Calculated properties

Calculations on the magnesium tin bromide MgSn₂Br₆ (space group #162) with DFT (LDA) yield a K0 of 37 GPa.
With MACE-MPA-0 (machine-learned potential), we obtain for TaNb₃As₆P₂ (space group #8) a K0 of 150 GPa.
With PET-OMat-S (machine-learned potential), we obtain for the scandium gallium indium nitride Sc₃GaIn₂N₆ (space group #6) a K0 of 154 GPa.
Calculations on Cu3Ru (space group Pm-3m) with PET-OMat-S (machine-learned potential) yield a K0 of 156 GPa.
Calculations on the Co-Cu compound CoCu (space group #59) with PET-OMat-S (machine-learned potential) yield a K0 of 166 GPa.
With SevenNet-l3i5+D3(BJ) (machine-learned potential), we obtain for In₂TeSe (space group #186) a K0 of 28 GPa.
With PET-MAD-S 1.6 (machine-learned potential), we obtain for the lithium barium phosphide Li₄BaP₂ (space group #141) a K0 of 29 GPa.
Calculations on Cs2TeBr3Cl3 (space group Fmm2) with PET-OMAD-S (machine-learned potential) yield a K0 of 11 GPa.
With DFT-r2SCAN, we obtain for Ca2CrWO8 (space group I-4m2) a K0 of 80 GPa.
With PBE+D3(BJ), we obtain for CsCl-type LiAg (space group Pm-3m) a K0 of 54 GPa.
Calculations on GaAl2P3 (space group Imm2) with PBE+D3 yield a K0 of 85 GPa.
Calculations on Cs₂SnGeBr₆ (space group #123) with PET-OMat-S (machine-learned potential) yield a K0 of 21 GPa.